Calculated properties

[LDA] anatase-structured TiO2–SiO2 ordered as a (100) superlattice, 3 and 1 cation planes in turn, stress-free, space group Pmma, the ideal anatase cell's axes (remark: not checked against measurements): lattice constant a = 3.664 Å, lattice constant b = 3.696 Å, lattice constant c = 9.230 Å, volume per formula unit = 31.25 Å³
[r2SCAN on HSE06 geometries] gallium phosphide, Li_{Ga} center, charge -1, spin 1/2, about C3v symmetry, nucleus: P with 3 Ga at 2.34 Å and 1 Li at 2.54 Å, with the most spin: net spin on the atom (in its Voronoi cell) = 0.340 electrons
[r2SCAN] Co atom inserted into amorphous Y2Si2O7, charge state +1, averaged over the lowest-energy site in each cell (remark: a learned potential made the glass): Bader charge of Co = 0.80 e, net spin moment = 2 μB
[RPBE//rev-vdW-DF2] reaction Si2H6* → 2 SiH3* on Rh(111) precovered with 1.3 hfac per nm², 1.57 nm² cell, hfac: hexafluoroacetylacetonate (remark: the path may rise further; only an estimate, as no saddle converged; further bonds break past the saddle): reverse activation barrier from the separately adsorbed products = 3.90 eV, energy of the transition state relative to the gas-phase reactant = 0.55 eV
[ωB97M-V//ωB97X-D3(BJ)] gas-phase dissociative electron attachment e⁻ + Ru(vtms)(CO)3 → Ru(CO)3⁻ + SiMe3(vinyl), vtms: vinyltrimethylsilane (remark: not checked against measurements): thermochemical threshold energy at 0 K = 0.15 eV
[r2SCAN ΔSCF on r2SCAN+rVV10 geometries] bare Mo(110), surface Mo atom (bonded to 10 Mo, and to N and Mo of the adsorbate; 0.1 Å above the adsorbate-free surface's top heavy atom; one of 2 alike) beside intact adsorbed Mo(NtBu)2(NMe2)2, coverage 0.65 per nm² (remark: its lab check passed, but had no case like this; at best metastable, as a reacted form is lower): core-level Mo 3d5/2 binding energy (from the Fermi level, calibrated to one measured line) = 227.78 eV, core-level Mo 3d5/2 binding-energy shift (relative to the substrate's own line) = -0.12 eV, initial-state part of the Mo 3d5/2 shift (relative to the substrate's own line) = -0.05 eV, final-state (screening) part of the Mo 3d5/2 shift (relative to the substrate's own line) = -0.07 eV
[r2SCAN] V_O–N complex near the a-HfO2/a-InGaZn4O7 interface, 0.2 angstroms inside the HfO2 (amorphous) from interface 1 (remark: one site in one model; the defect moves or rebonds away from this site; a lower structure may be missing; includes a wider rearrangement of the stack; not checked against measurements): binding energy (positive if bound) relative to a free N atom (charge +2 before and after) = 2.22 eV, binding energy (positive if bound) relative to a free N atom (Fermi level at the CBM of amorphous InGaZn4O7) = 2.22 eV
[rev-vdW-DF2] Ta_5 cluster on monolayer MoSe2, most stable structure located, not reacted with the substrate (remark: the same calculation in r2SCAN+rVV10 missed its lab check; a larger cell may hold a lower, longer shape; rests on an intact structure that is metastable against reacting with the surface): binding energy per atom against isolated adatoms (positive if bound) = 3.04 eV, energy to detach one atom as an isolated adatom = 4.13 eV, energy per atom relative to the bulk metal = 2.88 eV, binding energy per atom against free atoms (positive if bound) = 5.37 eV, energy to split into adsorbed clusters of 3 and 2 atoms = 5.39 eV